Computed values

Calculations on interstitial B in BN [F-43m] (charge 0, C2v symmetry) with HSE06 at r2SCAN's lattice yield a B–N bond length at the defect of 1.274 Å. Calculations on the Y–B complex (Y_Al–B_Al) in wurtzite AlN [P6₃mc] (Cs-symmetric defect, net charge -1) with PBEsol at r2SCAN's lattice yield a defect bond length d_B-N (shortest) of 1.512 Å.